First-principles data

Calculations on MnPd5Au6 (No. 71) with r²SCAN yield a V/N of 16.2 Å³/atom.

Calculations on ScCu3Ga2 (No. 194) with r²SCAN yield a compression modulus of 118 GPa.

Calculations on LiBaCrF6 (No. 14) with r2SCAN+U yield an electron density-of-states effective mass of 13 m_0, a 300 K effective density of conduction-band states N_C of 1.1e+21 cm⁻³, an energy difference from the first conduction band to the next with the same spin of 0.00 eV, a separation between E_c↑ and E_c↓ of 0.84 eV, a hole effective mass of 40 m_0 and a valence band DOS mass of 21 m_0.

Calculations on K2SnBr4 (No. 18) with r2SCAN+rVV10 yield a Bader volume averaged over K sites of 21.5 Å^3, a Bader volume averaged over Sn sites of 24.1 Å^3 and a Bader volume averaged over Br sites of 41.3 Å^3.

Calculations on Ba2ThPuS6 (No. 14) with r2SCAN+rVV10 yield an E_hull of 34 meV atom⁻¹, a crystal binding energy relative to isolated atoms of 5.54 eV atom⁻¹, a calculated density of 5.48 g/cm^3 and a formation energy E_f calculated with spin–orbit coupling (SOC) of -2.250 eV atom⁻¹.

With r2SCAN+rVV10, we obtain for K2Au2PaTe4 (No. 12) a b-axis electron effective mass of 3.4 m_0, an electron mass 3° off the c-axis of 24 m_0 and an electron eff. mass (3° off the (100) normal) of 46 m_0.

Calculations on MgAgAu6 (P-6m2) with r²SCAN yield a C11 of 169 GPa, a C12 of 125 GPa, a C13 of 106 GPa, a C33 of 178 GPa and a C44 of 22.9 GPa.

With HSE06, we obtain for Ra2AcOsO6 (No. 225) a theoretical band gap E_g of 2.13 eV.

With r²SCAN, we obtain for K2RhAgH6 (No. 164) a theoretical minimum vertical gap between the valence and conduction bands of 2.45 eV.

With r2SCAN+rVV10, we obtain for KTcCl5 (No. 2) a mean Bader effective charge Q_B of K of 0.88 e, a mean Bader effective charge Q_B of Tc of 1.70 e and a mean Bader effective charge Q_B of Cl of -0.52 e.

Calculations on CsGaBr3 (No. 14) with r2SCAN+rVV10 yield a V/N of 36.9 Å³/atom.

Calculations on Fe3PtAl4 (No. 123) with r²SCAN yield a net magnetic moment μ of 0.33 μ_B/atom.

With r²SCAN, we obtain for Rb4SrPu3O12 (No. 229) a shear modulus μ of 53.4 GPa, a tensile modulus of 135 GPa, a ν of 0.27, a calculated density of 6.86 g/cm^3, a bulk modulus B of 96.9 GPa and a universal anisotropy index A^U of 0.51.

Calculations on Ba3Bi2WO9 (No. 165) with r²SCAN yield a conduction-band effective mass of 1.80 m_0.

With r²SCAN, we obtain for ordered Hf0.25Zr0.75Sb (No. 146) a hafnium electric field gradient (V_zz) of 6.66 ×10²¹ V/m², a η_Q(Hf) of 0.00, a modulus of the hafnium nuclear quadrupole coupling e²Qq/h of 543 MHz, a highest zero-field quadrupole resonance frequency of the Hf nuclei of 116 MHz, a zirconium electric field gradient (V_zz) of 2.99 ×10²¹ V/m² and a η_Q(Zr) of 0.01.

With r2SCAN+rVV10, we obtain for SrRu4Bi12 (No. 204) an unscreened free-carrier plasma energy ħω_p of 2.13 eV, a lowest plasmon energy of 14.92 eV, a fraction of incident sunlight absorbed by an opaque specimen of 44 %, a T_vis of a 10 nm film of 13 % and an average imaginary part of the interband relative permittivity (800–2500 nm) of 20.

Calculations on Ti4CN (No. 10) with r²SCAN yield a Ti 3d orbital occupancy per atom of 2.7, a DOS-weighted average of E − E_F over occupied Ti 3d states of -1.95 eV, a C 2p orbital occupancy per atom of 3.4, a DOS-weighted average of E − E_F over occupied C 2p states of -3.50 eV, a N 2p orbital occupancy per atom of 4.2 and a DOS-weighted average of E − E_F over occupied N 2p states of -5.18 eV.

With r²SCAN, we obtain for PuTc4As2 (No. 65) a mean Bader effective charge Q_B of Pu of 1.42 e, a mean Bader effective charge Q_B of Tc of 0.03 e and a mean Bader effective charge Q_B of As of -0.78 e.

Calculations on PbGaO(BO3) (No. 62) with r²SCAN yield a b-axis electron effective mass of 0.47 m_0, an electron effective mass m_e* along the c direction of 1.1 m_0 and an effective mass of electrons along the crystallographic a axis of 2.1 m_0.

Calculations on TiPd2Pt9 (P4/mmm) with r²SCAN yield a modulus of the palladium nuclear quadrupole coupling e²Qq/h of 29.3 MHz and a highest zero-field quadrupole resonance frequency of the Pd nuclei of 8.79 MHz.

Calculations on Na2LuMoO4(PO4) (Ibca) with r²SCAN yield an energy offset between the first and second valence bands of 0.00 eV.

With r2SCAN+U shifted to the HSE06 gap, we obtain for NdDyCr2O8 (No. 22) (remark: 4f levels left out) a theoretical E_onset − E_g of 0.24 eV, a direct optical absorption onset E_onset at 10 μm⁻¹ of 2.40 eV, an absorption coefficient at 589 nm from direct transitions of 0.00 per μm and a photovoltaic efficiency limit of a 0.5 μm film from direct optical transitions of 10.2 %.

Calculations on LiBiMo2O8 (No. 82) with r²SCAN yield a modulus of the bismuth nuclear quadrupole coupling e²Qq/h of 19.9 MHz and a highest zero-field quadrupole resonance frequency of the Bi nuclei of 3.31 MHz.

Calculations on Cu2Fe2Ge4O13 (P21/m) with r2SCAN+U yield a valence-band separation E_v1 − E_v2 within the VBM spin channel of 0.00 eV.